Calculated properties

PET-OMAD-S (machine-learned potential) gives NiAg2O4 (space group I41/a) (remark: without LO-TO splitting) a highest zone-center phonon frequency of 595 cm-1.

r²SCAN predicts that tantalum tungsten nitride (TaWN2) (space group Pmm2) (+1% biaxial strain parallel to (010)) (remark: without LO-TO splitting) has a highest zone-center phonon frequency of 587 cm-1.

PBE gives Sc2O2Te (space group I4/mmm) (remark: without LO-TO splitting) a highest zone-center phonon frequency of 538 cm-1.

MACE-MPA-0 (machine-learned potential) predicts that intermetallic CoCuAl2 (space group R3m) (remark: without LO-TO splitting) has a highest zone-center phonon frequency of 316 cm-1.